First-principles data

| compound | space group | case | method | remark | result |
|---|---|---|---|---|---|
| ZnInGaO4 | R3m | Be on Zn's site, ordered model, neutral, 1e20 defects/cm³ | r²SCAN + T-matrix and Boltzmann transport | this method missed its lab check; the real, disordered material conducts heat much less well | average rate of phonon scattering by defects at 0.5 THz 0.019 ns⁻¹; average rate of phonon scattering by defects at 1 THz 0.23 ns⁻¹; average rate of phonon scattering by defects at 1.5 THz 1.1 ns⁻¹; average rate of phonon scattering by defects at 2 THz 2.6 ns⁻¹; average rate of phonon scattering by defects at 3 THz 40 ns⁻¹; average rate of phonon scattering by defects at 4 THz 48 ns⁻¹ |
| OH-terminated wz-CoO(0001), 5.7 bridge-bonded OH per nm², a model for cobalt's native oxide | - | reaction O-H* + MoO2Cl2 → O-MoO2Cl* + HCl at a full inhibitor layer of acetic acid (bound by AcOH + OH* → C2H3O2* + H2O; 5.7 per nm²), less one molecule per cell,, 1.40 nm² cell | optB88-vdW//r²SCAN+rVV10 | not checked against measurements; this method nearly closes the oxide's gap | E(adsorbed products) − E(separated reactants) -1.48 eV; reaction energy from the separated reactants to the separated products -1.01 eV |
| O interstitial in an amorphous In-Ga mixed oxide (In:Ga = 1:5 by moles of metal) | - | at a site where it rests at charge 0 as a peroxide ion, with O bonded to Ga at 1.89 Å, In at 2.19 Å, and O bonded to Ga at 1.92 Å, Ga at 1.99 Å | DD-PBE0 | a learned potential made the glass; not checked against measurements, and a related check on crystals missed; a single hole may be bound too weakly; one site in one model; a lower form of another sort isn't counted | (0/-) charge transition level below the CBM 1.47 eV; (-/2-) charge transition level below the CBM 2.39 eV; acceptor ionization energy (0/-) 2.87 eV; (-/2-) charge transition level above the VBM 1.95 eV |
| zinc monoselenide | F-43m, no. 216 | coherent twin interface on the (111) plane, a rotation twin, under 3% compressive strain along the plane's normal, counting the work against that constant stress | PBEsol on r²SCAN geometries | - | −eΔφ across the fault, going toward the cation face (φ = electrostatic potential) 0.007 eV |